Calculated properties

Fe6InSi (R-3m, no. 166) by DFT-r2SCAN → density 7.846 g/cm³, mean distance to the nearest neighbour 2.395 Å, lattice constant a 4.168 Å, lattice constant c 20.18 Å, mean distance from the In site to its 14 nearest neighbours 2.761 Å
BaCuPO4 (I-4) by DFT-r2SCAN → density 4.266 g/cm³, mean distance to the nearest neighbour 1.777 Å, lattice constant a 5.741 Å, lattice constant c 6.988 Å, mean distance from the O site to its 2 nearest neighbours 1.805 Å
Tl4Ga4SeSTe6 (Pm) by DFT-PBEsol → density 7.544 g/cm³, mean distance to the nearest neighbour 2.766 Å, lattice constant a 6.582 Å, lattice constant b 4.222 Å, lattice constant c 15.75 Å, β of the conventional cell 97.02 °
Pb4CaO5 (I4/m, no. 87) by DFT-r2SCAN → density 8.503 g/cm³, mean distance to the nearest neighbour 2.207 Å, lattice constant a 9.094 Å, lattice constant c 4.481 Å, mean distance from the Pb site to its 6 nearest neighbours 2.776 Å
Sr2FeMoS6 (Fm-3m, no. 225) by DFT-PBEsol → density 4.270 g/cm³, mean distance to the nearest neighbour 2.503 Å, lattice constant a 9.314 Å, mean distance from the S site to its 2 nearest neighbours 2.328 Å
K2PbAs2 (Ibam, no. 72) by DFT-r2SCAN → density 4.064 g/cm³, mean distance to the nearest neighbour 2.986 Å, lattice constant a 7.317 Å, lattice constant b 13.57 Å, lattice constant c 7.165 Å, mean distance from the Pb site to its 4 nearest neighbours 2.731 Å
Cs2TaOI5 (I4mm, no. 107) by DFT-HSE06 → density 4.535 g/cm³, mean distance to the nearest neighbour 2.876 Å, lattice constant a 8.169 Å, lattice constant c 12.04 Å, mean distance from the I site to its first shell of neighbours 2.853 Å
HfZrSn2As2 (Pmma, no. 51) by DFT-r2SCAN → density 8.425 g/cm³, mean distance to the nearest neighbour 2.785 Å
Fe3CoNi12 (P4/mmm, no. 123) by DFT-r2SCAN → density 8.930 g/cm³, mean distance to the nearest neighbour 2.479 Å, lattice constant a 3.512 Å, lattice constant c 14.03 Å, mean distance from the Fe site to its 12 nearest neighbours 2.483 Å
YbCd2P2 (P-3m1, no. 164) by DFT-PBEsol → density 7.285 g/cm³, mean distance to the nearest neighbour 2.655 Å, lattice constant a 4.228 Å, lattice constant c 6.771 Å, mean distance from the Cd site to its 4 nearest neighbours 2.640 Å
CdHgSe2 (R-3m, no. 166) by DFT-r2SCAN → density 8.361 g/cm³, mean distance to the nearest neighbour 2.849 Å
Sr2RuAlO6 (Fm-3m, no. 225), -1% (001) biaxial strain by DFT-HSE06 (remark: not the ground state) → density 5.910 g/cm³, mean distance to the nearest neighbour 2.058 Å, shortest distance from Al to its first shell of neighbours 1.882 Å, longest distance from Al to its first shell of neighbours 1.933 Å, strain normal to the (001) plane 0.819 %
BaSrAu2S2F2 (P4mm, no. 99) by DFT-PBEsol → density 7.842 g/cm³, mean distance to the nearest neighbour 2.571 Å, lattice constant a 4.135 Å, lattice constant c 8.931 Å, mean distance from the Au site to its 4 nearest neighbours 2.664 Å
strontium pyroantimonate (C2/m, no. 12) by DFT-HSE06 → density 4.442 g/cm³, mean distance to the nearest neighbour 1.981 Å, lattice constant a 6.840 Å, lattice constant b 10.56 Å, lattice constant c 5.616 Å, β of the conventional cell 102.0 °
Mg4ZnSeTe4 (I-4m2, no. 119) by DFT-PBEsol → density 4.063 g/cm³, mean distance to the nearest neighbour 2.686 Å, lattice constant a 4.426 Å, mean distance from the Mg site to its 4 nearest neighbours 2.730 Å
SrCd3Au4 (P3m1, no. 156) by DFT-r2SCAN → density 10.90 g/cm³, mean distance to the nearest neighbour 2.829 Å, lattice constant a 4.677 Å, lattice constant c 9.748 Å, mean distance from the Cd site to its first shell of neighbours 3.068 Å
Ir5Au (Cmmm, no. 65) by DFT-r2SCAN → density 21.64 g/cm³, mean distance to the nearest neighbour 2.687 Å, lattice constant a 3.886 Å, lattice constant b 11.78 Å, lattice constant c 3.880 Å, mean distance from the Au site to its 12 nearest neighbours 2.788 Å
Ca3MgZn2N2Sb2 (Pm) by DFT-r2SCAN → density 4.372 g/cm³, mean distance to the nearest neighbour 2.230 Å, lattice constant a 6.872 Å, lattice constant b 3.940 Å, lattice constant c 8.047 Å, β of the conventional cell 107.6 °
NbMnNiAl (F-43m, no. 216) by DFT-r2SCAN → density 7.359 g/cm³, mean distance to the nearest neighbour 2.577 Å, lattice constant a 5.951 Å, mean distance from the Ni site to its 8 nearest neighbours 2.577 Å
Ta4Os2NiPdSn4 (I-4, no. 82) by DFT-HSE06 → density 12.53 g/cm³, mean distance to the nearest neighbour 2.610 Å, lattice constant a 6.139 Å, lattice constant c 12.27 Å, mean distance from the Os site to its 8 nearest neighbours 2.663 Å
ZrNb3AlN5 (Imm2, no. 44) by DFT-PBEsol → density 7.485 g/cm³, mean distance to the nearest neighbour 2.131 Å, lattice constant a 3.000 Å, lattice constant b 4.357 Å, lattice constant c 15.85 Å, mean distance from the Al site to its 6 nearest neighbours 2.072 Å
Na2MgCl2Br2 (Cmmm, no. 65) by DFT-PBEsol → density 2.788 g/cm³, mean distance to the nearest neighbour 2.643 Å, lattice constant a 7.892 Å, lattice constant b 11.73 Å, lattice constant c 3.874 Å, mean distance from the Na site to its 6 nearest neighbours 2.843 Å
Ti2Fe (Fd-3m, no. 227) by DFT-PBEsol → density 5.932 g/cm³, mean distance to the nearest neighbour 2.493 Å, lattice constant a 11.07 Å, mean distance from the Fe site to its 6 nearest neighbours 2.493 Å; vs experiment: a = 11.31 Å (E9_2)
YCr3Ni2 (P6/mmm, no. 191) by DFT-PBEsol → density 7.344 g/cm³, mean distance to the nearest neighbour 2.478 Å, lattice constant a 4.742 Å, lattice constant c 4.207 Å, mean distance from the Cr site to its 8 nearest neighbours 2.440 Å
Pb6Zn4Se2TeS7 (Pm, no. 6) by DFT-r2SCAN → density 6.462 g/cm³, mean distance to the nearest neighbour 2.568 Å, lattice constant a 6.989 Å, lattice constant b 4.052 Å, lattice constant c 18.42 Å, β of the conventional cell 97.08 °
CoIrNi2Si4 (Pmm2, no. 25) by DFT-PBEsol → density 8.473 g/cm³, mean distance to the nearest neighbour 2.326 Å, lattice constant a 2.884 Å, lattice constant b 3.391 Å, lattice constant c 9.637 Å, mean distance from the Ir site to its 10 nearest neighbours 2.590 Å
Mo2V2FeCoGa2 (P-4m2, no. 115) by DFT-PBEsol → density 8.690 g/cm³, mean distance to the nearest neighbour 2.556 Å, lattice constant a 4.200 Å, lattice constant c 5.937 Å, mean distance from the V site to its 8 nearest neighbours 2.572 Å
W2ZrS5Te (P3m1, no. 156) by r²SCAN+D3(BJ) → density 6.749 g/cm³, mean distance to the nearest neighbour 2.498 Å, lattice constant a 3.352 Å, lattice constant c 18.88 Å, mean distance from the Zr site to its 6 nearest neighbours 2.525 Å
Y2Pt4In3 (P-3m1, no. 164) by DFT-r2SCAN → density 11.71 g/cm³, mean distance to the nearest neighbour 2.768 Å, lattice constant a 4.660 Å, lattice constant c 9.818 Å, mean distance from the Pt site to its first shell of neighbours 3.091 Å
Ba2GeTe3 (P-3m1, no. 164) by DFT-HSE06 → density 5.374 g/cm³, mean distance to the nearest neighbour 3.299 Å, lattice constant a 4.727 Å, lattice constant c 11.66 Å, mean distance from the Ge site to its 6 nearest neighbours 3.139 Å
In3BN3P (Cm) by DFT-r2SCAN → density 5.825 g/cm³, mean distance to the nearest neighbour 1.929 Å, lattice constant a 12.69 Å, lattice constant b 3.526 Å, lattice constant c 6.072 Å, β of the conventional cell 116.1 °
SrCa2Sn4 (Immm, no. 71) by DFT-PBEsol → density 4.991 g/cm³, mean distance to the nearest neighbour 3.060 Å, lattice constant a 4.428 Å, lattice constant b 4.733 Å, lattice constant c 20.40 Å, mean distance from the Sr site to its 8 nearest neighbours 3.554 Å